Calculations on an isolated pair of neutral Rb and Cd atoms (lowest electronic state found, relative to the separate atoms) with scalar-relativistic r2SCAN (remark: not checked against measurements) yield an interaction potential at an internuclear distance of 0.7 Å of 894.1 eV, an interaction potential at an internuclear distance of 0.8 Å of 546.3 eV, an interaction potential at an internuclear distance of 0.9 Å of 334.3 eV, an interaction potential at an internuclear distance of 1 Å of 209.9 eV, an interaction potential at an internuclear distance of 1.1 Å of 136.2 eV and an interaction potential at an internuclear distance of 1.2 Å of 90.82 eV.

Calculations on decohesion at a (111) layer of germanium atoms substituting for silver in Ag in Fm3̄m (Ge coverage 3.42 atoms nm⁻² or 1 per 4 primitive 1×1 cells, no net cell charge, cleavage through a 2.37 Å interlayer gap) with DFT-r2SCAN yield a traction at a rigid opening displacement of 0.25 Å of 9.09 GPa, a traction at a rigid opening displacement of 0.45 Å of 10.9 GPa, a traction at a rigid opening displacement of 0.5 Å of 11.0 GPa, a traction at a rigid opening displacement of 0.65 Å of 10.6 GPa, a traction at a rigid opening displacement of 0.9 Å of 9.24 GPa and a traction at a rigid opening displacement of 1.4 Å of 5.89 GPa.

With ωB97X-D3(BJ), we obtain for the transition state of the gas-phase reaction RuO4 + Si(NH2)(OSiH3)3 → RuO3(NHSi(OSiH3)3)(OH) (singlet path; second reactant: a molecular model of an amino group on oxide; surface modeled: silicon oxynitride) (remark: spin-contaminated) a H-N distance (breaking bond) of 1.35 Å, a Mayer bond order of the breaking H–N bond of 0.34, a length of the forming Ru–N bond of 2.21 Å, a MBO(Ru···N) for the bond being formed of 0.61, a length of the forming H–O bond of 1.16 Å and a MBO(H···O) for the bond being formed of 0.58.

With RPBE, we obtain for Al diffusion along the Σ3(111)[11̄0] symmetric tilt GB in fcc Cu (remark: the same calculation in r2SCAN missed its lab check) an energy of the segregated solute minus that at its most stable site in bulk Cu of 0.00 eV.

With HSE06 on r2SCAN geometries, we obtain for an O atom (bonded to 1 In and 3 Ga at 1.92 to 2.26 Å) in amorphous In-Ga-Zn-O (In:Ga:Zn = 1:2:1) (defect-free quenched configuration #1) (remark: such values missed their lab check; a learned potential made the glass) a ¹⁷O quadrupolar coupling constant C_Q of 2.10 MHz.

With CCSD(T)//ωB97X-D3(BJ), we obtain for dissociative ionization of gas-phase Ge₂H₆ by electron impact to give GeH₂(GeH₃)⁺ + H + 2e⁻ (remark: not checked against measurements) a 0 K thermochemical threshold energy of 10.97 eV.

Calculations on the reaction Mo(CO)₅(PH₃)⁺(g) → Mo(CO)₄(PH₃)(g) + CO⁺(g) with ωB97M-V//ωB97X-D3(BJ) (remark: not checked against measurements; far from the other functionals) yield a ΔE of dissociation at 0 K of 8.33 eV.

With LAK ΔSCF on r2SCAN geometries, we obtain for an O atom (neighbours Zn at 1.97 Å (which has 4 O), Zn at 2.01 Å (3 O), Zn at 2.03 Å (4 O), In at 2.17 Å (6 O); 3.1 Å from the defect) at an O vacancy (charge 0; the missing O was bonded to 1 Ga and 2 Zn; nearest metals Ga at 1.5 Å, Zn at 1.6 Å, Zn at 2.0 Å, Zn at 3.5 Å and Zn at 3.6 Å) in amorphous In-Ga-Zn oxide (In:Ga:Zn = 1:1:2) (remark: not checked against measurements; a learned potential made the glass) an oxygen 1s core-level binding energy minus its mean value in the film without defects of -0.23 eV.

With scalar-relativistic LDA, we obtain for a single gas-phase pair of neutral Fe and Ta atoms (lowest electronic state found, classical scattering, repulsive part of the potential, vs. center-of-mass energy) (remark: not checked against measurements) an elastic momentum-transfer cross section Qm at 100 eV of 3.73 Å², an elastic momentum-transfer cross section Qm at 300 eV of 2.53 Å², an elastic momentum-transfer cross section Qm at 1000 eV of 1.51 Å² and an elastic momentum-transfer cross section Qm at 3000 eV of 0.844 Å².

Calculations on gaseous LaCl2(NEtMe) (name: dichloro(ethylmethylamido)lanthanum) with ωB97M-V//ωB97X-D3(BJ) yield a cation energy change on optimisation from the neutral molecule's geometry of -0.77 eV and an energy of the optimised anion relative to the vertically formed anion of -0.08 eV.

With CCSD(T)//ωB97X-D3(BJ), we obtain for the gas-phase ion-pair formation e⁻ + WO2 → WO⁺ + O⁻ + e⁻ (remark: not checked against measurements; some of this molecule's thresholds have a large triples correction) a 0 K thermochemical threshold energy of 13.28 eV.

Calculations on monoclinic (P21/c) HfO2 with Zn on 9.38% of the cation sites and compensating vacancies on 4.69% of the O sites (stress-free, one quasi-random Hf29Zn3O61 cell) with r2SCAN+rVV10 (remark: not checked against measurements) yield a shortest pseudocubic lattice parameter of 5.111 Å, an intermediate pseudocubic lattice constant of 5.124 Å and a longest pseudocubic lattice parameter of 5.274 Å.

Calculations on Hf/N-terminated HfN(100) with adsorbed C₂H₂ with rev-vdW-DF2 (remark: this method missed its lab check; the program warned about an electronic state) yield an E_ads (negative if bound) of -1.79 eV and an E_f (vs. CH₄(g), H₂(g)) of 2.72 eV.

Calculations on HfO₂ in P2₁/c (baddeleyite phase, a < b < c, β = 100°, equibiaxial tensile strain in the (001) plane, relaxed along the plane normal) with DFT-r2SCAN yield a true stress averaged over the two in-plane directions at ε_biax = 6% of 19.9 GPa.

Calculations on V on Al's site paired with one Al vacancy in Al3V in I4/mmm (D022 structure) with RPBE + transition-state theory with r2SCAN vibrations (remark: the same calculation in r2SCAN missed its lab check on diffusion in compounds; uses lower magnetic states in which it wasn't relaxed) yield a log10 D_defect (cm²/s) at 300 °C, in-plane (⊥ c) of -11.9.

With transition-state theory on optB88-vdW//r2SCAN+rVV10, we obtain for the reaction O-H* + HfCl4 → O-HfCl3* + HCl at a full inhibitor layer of acetylacetone (enol) (bound by Hacac + OH* → C5H7O2* + H2O; 2.8 per nm²), less one molecule per cell, on native copper oxide modeled as Cu₂O(100) with 5.6 bridging OH nm⁻² (in-plane cell area 1.43 nm², pressure of the gas 10 Pa) (remark: not checked against measurements; with estimated vibrations) a log10[k(250 °C)/s⁻¹] for the adsorbed precursor state reacting of 2.4 and a log10 of the reverse rate constant in s⁻¹ at 250 °C of 11.2.

Calculations on Ta in Im3̄m (sheared along [001] on (110), cell otherwise free to relax) with DFT-r2SCAN (remark: past the first instability in r2SCAN) yield a lowest phonon frequency on a small supercell's q-grid at shear strain γ = 17.5% (zone-center acoustic modes omitted, negative for an unstable mode) of -0.95 THz and a lowest phonon frequency on a small supercell's q-grid at shear strain γ = 28% (zone-center acoustic modes omitted, negative for an unstable mode) of -2.17 THz.

With DFT (LDA), we obtain for wurtzite GaN with Mg on 8.33% of the cation sites and Nb on 4.17% of the cation sites (stress-free, one quasi-random Ga42Mg4Nb2N48 cell, single domain) (remark: the same calculation in r2SCAN+rVV10 missed its lab check) a d33 piezoelectric coefficient of 3.9 pm/V, a d31 piezoelectric coefficient of -1.9 pm/V, a d15 piezoelectric coefficient of -3.5 pm/V and a clamped-film piezoelectric coefficient d33,f along c of 2.76 pm/V.

Calculations on the initial uptake of HfI4 after the inhibitor 3-hexyne (100 Pa; a layer with a one-molecule gap in each cell wherever it stays) on clean Ru(0001) vs. amorphous HfO₂ with 6.7 OH/nm² (at 10 Pa precursor) with transition-state theory on r2SCAN+rVV10 (no better than guessing on published processes) (remark: this method missed its lab check on sticking probabilities; first steps on ideal surfaces, not a film's selectivity; one patch of a glass that a learned potential made; this approach missed its lab check on selectivity; uptake on HfO2 may be too high; uptake on Ru(0001) is rough) yield a log10 of the relative uptake rate on Ru(0001) versus HfO₂ at 150 °C of -3.5, a log10 of the relative uptake rate on Ru(0001) versus HfO₂ at 250 °C of -3.7 and a log10 of the relative uptake rate on Ru(0001) versus HfO₂ at 350 °C of -3.8.

With transition-state theory on r2SCAN+rVV10, we obtain for HfCl4 adsorbed on a full inhibitor layer of butylamine (bound by BuNH2 → C4H11N*; 1.7 per nm²), less one molecule per cell, on amorphous Si₃N₄ with 4.3 NH₂ and 4.3 NH per 100 Å² of surface (slab cell with a surface area of 1.16 nm²) (remark: not checked against measurements; one patch of a glass that a learned potential made; the slab has a lower form; with estimated vibrations) an Arrhenius activation energy of molecular desorption at 250 °C of 2.71 eV, a log₁₀ of the Arrhenius prefactor for desorption of the intact molecule, in s⁻¹, at 250 °C of 18.8, a log10 of the first-order rate constant for molecular desorption in s⁻¹ at 150 °C of -13.5, a log10 of the first-order rate constant for molecular desorption in s⁻¹ at 250 °C of -7.3 and a log10 of the first-order rate constant for molecular desorption in s⁻¹ at 350 °C of -3.1.

With transition-state theory on rev-vdW-DF2//r2SCAN+rVV10, we obtain for the reaction [C4H10O3P]H* + Hf(NMe2)4 → [C4H10O3P]Hf(NMe2)3* + HNMe2 (Hf(NMe2)4 = tetrakis(dimethylamido)hafnium) at a full inhibitor layer of butylphosphonic acid (bound by BuPO3H2 + OH* → PC4H10O3* + H2O; 3.4 per nm²) on amorphous TiO₂ surface with an OH density of 4.1 nm⁻² (in-plane cell area 1.46 nm², pressure of the gas 10 Pa) (remark: not checked against measurements; from a constrained structure, not a true saddle; one patch of a glass that a learned potential made; the separated products may be too high; with estimated vibrations) a log10 of the net rate per site in s⁻¹ at 150 °C, ignoring competing reactions of 3.9, a log10 of the net rate per site in s⁻¹ at 250 °C, ignoring competing reactions of 2.2 and a log10 of the net rate per site in s⁻¹ at 350 °C, ignoring competing reactions of 0.9.

Calculations on one Sn interstitial in carbon-doped oxide (SiCOH) with one in four bridges being CH₂ (+1 charge state, Fermi level at the middle of the gap, averaged over supercells using the most stable site in each) with DD-PBE0 on r2SCAN geometries (remark: not checked against measurements; the glass is a bond-switching model) yield a solution energy with a gas-phase Sn atom as reference of -0.59 eV.

Calculations on a Zn atom (neighbours O at 1.91, 1.98 and 2.11 Å; nearest metal Ga at 3.05 Å; 2.01 Å from the defect) at an O vacancy (charge +1; the missing O was bonded to 1 Ga and 2 Zn; nearest metals Ga at 1.7 Å, Zn at 2.0 Å, Zn at 2.3 Å, Ga at 3.2 Å and Ga at 3.5 Å) in amorphous oxide of Ga and Zn in the atomic ratio 1:2 with DFT-r2SCAN (remark: not checked against measurements; a learned potential made the glass; the isotropic part lacks core polarization; this form is never the stable one in HSE06) yield an isotropic part of the ⁶⁷Zn hyperfine interaction of 124 MHz, a ⁶⁷Zn hyperfine tensor eigenvalue closest to zero of 117 MHz, a ⁶⁷Zn hyperfine tensor eigenvalue of second-largest magnitude of 119 MHz and a ⁶⁷Zn HFC tensor principal value of greatest magnitude of 135 MHz.

With DFT-r2SCAN, we obtain for a Si DB (back bonds: 2 Ge, 1 O) near the HfO₂/SiO₂/Si₀.₇₅Ge₀.₂₅(001) interface (Si₀.₇₅Ge₀.₂₅ pseudomorphic to Si) (0.4 Å into the Si0.75Ge0.25 from interface 4, the lower (001) face of Si0.75Ge0.25 against SiO2, total charge 0, reaction: among the atoms of Si-Cl + H2O, a step that breaks Si-Cl and forms Si-O, Hf-Cl and Cl-H) (remark: one path at one site in one model; a more direct path may be much lower; the reactants have a lower arrangement; only H's modes are counted, with one too many at the saddle; not checked against measurements) a ZPE correction to the forward barrier (H) of -0.015 eV, a zero-point vibrational energy (ZPVE) correction to the forward barrier height, deuterium case of -0.011 eV, a ZPE correction to the reverse activation energy (H) of 0.062 eV, a change in reverse barrier height due to zero-point energy, D case of 0.044 eV, a zero-point vibrational energy (ZPVE) correction to the energy of reaction, with H of -0.077 eV and a ZPE correction to the reaction energy (D) of -0.054 eV.

With DD-RSH-CAM, we obtain for Zn on Al's site in zinc-blende AlAs in F-43m (remark: this charge state isn't settled) a nearest-neighbor Zn-As distance (charge state 0) of 2.45 Å, a displacement of Zn from the lattice site in charge state 0 of 0.06 Å, a nearest-neighbor Zn-As distance (charge state -1) of 2.47 Å and a displacement of Zn from the lattice site in charge state -1 of 0.00 Å.

Calculations on ion-pair production in the gas phase (e + IrCl₂(NH₂) → NH₂⁺ + IrCl₂⁻ + e) with PBE0-D3(BJ)//ωB97X-D3(BJ) (remark: not checked against measurements) yield a 0 K thermochemical threshold energy of 10.85 eV.

With rev-vdW-DF2, we obtain for the reaction Al(N(CH3)2)Br2* → Al(N(CH3)2)Br* + Br* on Al-terminated Al3Ta(110) (remark: this method puts whole depositions too far uphill) an energy of reaction with all species adsorbed separately of 0.41 eV.

Calculations on a 4-layer stack of InSe in AbbA BccB AbbA BccB stacking (anion positions in capital letters, lowest atomic plane first) with rev-vdW-DF2 with spin-orbit coupling (remark: not checked against measurements) yield a theoretical energy band gap of 0.6 eV.

With r2SCAN on HSE06 geometries, we obtain for phosphorus incorporated on the oxygen sublattice in β-Ga₂O₃ in C2/m (charge 0, spin 1/2, on the O site with 3 Ga at a mean 1.91 Å, about Cs symmetry, nucleus: P with 3 Ga at 2.20 to 2.28 Å, part of the defect and with the most spin) (remark: this charge is never the stable one) a spin density integrated over the atom's Voronoi cell of 0.653 electrons.

Calculations on a Zn atom (bonded to 4 O; 3.41 Å from the defect) at interstitial H (charge -1; as a hydroxyl; nearest metals Zn at 2.3 Å, Ga at 2.5 Å, Zn at 2.8 Å, Ga at 2.9 Å and Ga at 3.2 Å) in glassy InGaZnO₄ with DFT-r2SCAN (remark: such values missed their lab check; a learned potential made the glass; it may ionize in a larger cell; metals trap two of the electrons, and in HSE06 such forms are almost never as stable as charge +1; includes a lasting rearrangement of the glass) yield a ⁶⁷Zn NMR quadrupolar coupling parameter C_Q of 31.7 MHz and an asymmetry parameter η of the electric field gradient tensor of 0.78.

Calculations on Cl₂ on the dehydroxylated, siloxane-bridged α-quartz SiO₂(0001) surface (not dissociated, surface concentration 0.70E14 cm-2) with r2SCAN+rVV10 yield a shortest nonbonded Cl···O distance between adsorbate Cl and surface O of 3.39 Å and a largest Cl-Cl bond length change upon adsorption of -0.001 Å.

Calculations on Al5W in P6322 (0.2 at.% excess Al) with RPBE + transition-state theory with r2SCAN vibrations (remark: the same calculation in r2SCAN missed its lab check on diffusion in compounds; a lower path may exist) yield an in-plane (basal) diffusion activation energy Q of Al at 300 °C (net atomic transport, not tracer) of 2.05 eV, a log10 D of Al (D in cm²/s, net transport, not tracer) at 100 °C, perpendicular to the c axis of -28.4, a log10 D of Al (D in cm²/s, net transport, not tracer) at 300 °C, perpendicular to the c axis of -18.8 and a log10 D of Al (D in cm²/s, net transport, not tracer) at 400 °C, perpendicular to the c axis of -16.1.